Computed values

SrGaAlTe$_{4}$ in No. 125, in the BaGaAlTe$_{4}$ lattice / r2SCAN (remark: without LO-TO splitting) / highest phonon wavenumber at q = 0 (without LO–TO splitting) 319 cm⁻¹